Simulation summary

Calculations on lead replacing aluminum (Pb_Al) in intermetallic Ni2CuAl in I4/mmm (1 out of 8) with GGA-PBEsol yield an electronic density of states near the Fermi level (within about 0.4 eV) of 0.419 states/eV per atom.
Calculations on a neutral vacant sulfur site (Va_S) in neptunium monosulfide in Pm-3m (32 atoms/cell) with DFT-LDA yield an electronic density of states near the Fermi level (within about 0.4 eV) of 2.530 states/eV per atom, an electron spin polarization in an energy window around EF of 78.03 %, a total magnetization of the cell of 70.33 μ_B and a largest single-site spin moment (m_max) of 3.705 μ_B.
Calculations on intermetallic ScCu5 in F-43m with MS-PBEl yield an electronic density of states near the Fermi level (within about 0.4 eV) of 0.531 states/eV per atom.
With r²SCAN+rVV10, we obtain for Ta2CrSe4Te2 in P3m1 (remark: not the ground state; doubtful) an electronic density of states near the Fermi level (within about 0.4 eV) of 0.615 states/eV per atom.
With HISS, we obtain for a neutral barium-on-gallium antisite (Ba_Ga) (11-fold site) in intermetallic BaNi4Ga6 in P-6m2 (33 atoms/cell) an electronic density of states near the Fermi level (within about 0.4 eV) of 0.291 states/eV per atom.
With HSE, we obtain for Hg substituting for Au (site 3 of 4) in Au9CuIn2 in P4/mmm (1 in 18) an electronic density of states near the Fermi level (within about 0.4 eV) of 0.268 states/eV per atom.
With optB86b-vdW, we obtain for a neutral niobium-on-rhodium antisite (Nb_Rh) in intermetallic NbRhCo2 in P4/mmm (32 atoms/cell) an electronic density of states near the Fermi level (within about 0.4 eV) of 0.964 states/eV per atom.
With r²SCAN, we obtain for a neutral vacant indium site (Va_In) (site 1 of 3) in intermetallic Y2AuIn8 in P4/mmm (33 atoms/cell) an electronic density of states near the Fermi level (within about 0.4 eV) of 0.379 states/eV per atom.
With HSE, we obtain for silicon replacing carbon (Si_C) (site 2 of 3) in Sn2Ge7C3 in Cm (1 out of 9) an electronic density of states near the Fermi level (within about 0.4 eV) of 0.036 states/eV per atom.
Calculations on Pd2Te3 in R-3c with r²SCAN (remark: doubtful: it relaxed to a cell whose proportions differ from the given one's by over 8%) yield an electronic density of states near the Fermi level (within about 0.4 eV) of 0.514 states/eV per atom.
With r²SCAN, we obtain for HfRh2Ga in I4/mmm an electronic density of states near the Fermi level (within about 0.4 eV) of 0.272 states/eV per atom.
With rev-vdW-DF2, we obtain for hafnium zirconium titanium selenide (HfZrTiSe6) in Cm an electronic density of states near the Fermi level (within about 0.4 eV) of 0.249 states/eV per atom.
With GGA-PBEsol, we obtain for cesium cobalt sulfide (Cs2Co3S4) in C2/m (remark: doubtful: it relaxed to a cell whose proportions differ from the given one's by over 8%) an electronic density of states near the Fermi level (within about 0.4 eV) of 0.791 states/eV per atom, an electron spin polarization in an energy window around EF of 3.16 % and a largest single-site spin moment (m_max) of 0.733 μ_B.
Calculations on a neutral Ca vacancy in CaHf3N4 in P63/mmc (48-atom cell) with r²SCAN+SOC yield an electronic density of states near the Fermi level (within about 0.4 eV) of 0.203 states/eV per atom.
Calculations on NbWS3Se in P1 with GFN1-xTB (tight binding) yield an electronic density of states near the Fermi level (within about 0.4 eV) of 0.603 states/eV per atom.
With optB88-vdW, we obtain for selenium replacing sulfur (Se_S) (site 2 of 3) in NbW2S3Te3 in Cm (1 out of 9) an electronic density of states near the Fermi level (within about 0.4 eV) of 0.351 states/eV per atom.
Calculations on Ag substituting for Mg (next to 8 Mg and 6 Zn) in Mg4Zn3 in R-3 (1 in 16) with EV93 yield an electronic density of states near the Fermi level (within about 0.4 eV) of 0.292 states/eV per atom.
With HISS, we obtain for thallium replacing indium (Tl_In) in intermetallic Mg2La3In in C2/m (1 out of 4) an electronic density of states near the Fermi level (within about 0.4 eV) of 0.775 states/eV per atom.
Calculations on titanium platinum oxide (Ti3PtO) in I4/mcm with optB88-vdW yield an electronic density of states near the Fermi level (within about 0.4 eV) of 0.992 states/eV per atom.
Calculations on chlorine replacing sulfur (Cl_S) (site 2 of 2) in Sc6Se2S3 in C2/m (1 out of 9) with MVS yield an electronic density of states near the Fermi level (within about 0.4 eV) of 0.543 states/eV per atom.
Calculations on a neutral Pt vacancy (next to 1 S, 3 Se and 2 Te) in Pt4SSe5Te2 in Pm (24-atom cell) with DFT-LDA yield an electronic density of states near the Fermi level (within about 0.4 eV) of 0.352 states/eV per atom.
With HSE12, we obtain for PdIn in Pm-3m an electronic density of states near the Fermi level (within about 0.4 eV) of 0.247 states/eV per atom.
Calculations on sulfur replacing selenium (S_Se) (next to 3 Li, 2 Mn and 1 Sc) in lithium scandium manganese selenide (Li2ScMnSe4) in P2/m (1 out of 16) with GGA-PBEsol yield an electronic density of states near the Fermi level (within about 0.4 eV) of 0.234 states/eV per atom, an electron spin polarization in an energy window around EF of 75.27 %, a total magnetization of the cell of 16 μ_B and a largest single-site spin moment (m_max) of 3.791 μ_B.
With GGA-PBEsol, we obtain for intermetallic CaNb2Ir2 in I4/mmm an electronic density of states near the Fermi level (within about 0.4 eV) of 0.521 states/eV per atom, a Hill-averaged shear modulus GH of 53.81 GPa, a modulus of elasticity (Hill average) of 145.1 GPa, a stiffness matrix element C11 of 242.3 GPa, a stiffness matrix element C12 of 127.5 GPa and a stiffness matrix element C13 of 119.4 GPa.
Calculations on intermetallic Sr8Pd5Au in I-4 with r²SCAN+D3(BJ)-ATM yield an electronic density of states near the Fermi level (within about 0.4 eV) of 0.462 states/eV per atom.
Calculations on intermetallic Pd2Au3In3 in P31m with r²SCAN yield an electronic density of states near the Fermi level (within about 0.4 eV) of 0.229 states/eV per atom.
With r²SCAN, we obtain for iron replacing titanium (Fe_Ti) (8-fold site) in titanium germanide (Ti5Ge3) in P63/mcm (1 out of 20) an electronic density of states near the Fermi level (within about 0.4 eV) of 0.660 states/eV per atom, an electron spin polarization in an energy window around EF of -1.05 % and a largest single-site spin moment (m_max) of 2.688 μ_B.
Calculations on tellurium replacing sulfur (Te_S) in Sc4PSe2S in P2/m (1 out of 4) with r²SCAN+SOC yield an electronic density of states near the Fermi level (within about 0.4 eV) of 0.467 states/eV per atom.
With r²SCAN, we obtain for aluminum replacing silicon (Al_Si) (9-fold site) in yttrium platinum silicide (Y3Pt2Si3) in Cmcm (1 out of 18) an electronic density of states near the Fermi level (within about 0.4 eV) of 0.350 states/eV per atom.
Calculations on yttrium replacing vanadium (Y_V) in CV2 in P-3m1 (1 out of 18) with r²SCAN+SOC yield an electronic density of states near the Fermi level (within about 0.4 eV) of 0.609 states/eV per atom.
Calculations on a neutral platinum interstitial (Pt_i) in intermetallic Y6PtIn2 in P-62m (27 atoms/cell) with vdW-DF2 yield an electronic density of states near the Fermi level (within about 0.4 eV) of 1.234 states/eV per atom.
Calculations on a neutral N interstitial in TiPd8 in I4/mmm (27-atom cell) with r²SCAN yield an electronic density of states near the Fermi level (within about 0.4 eV) of 0.841 states/eV per atom.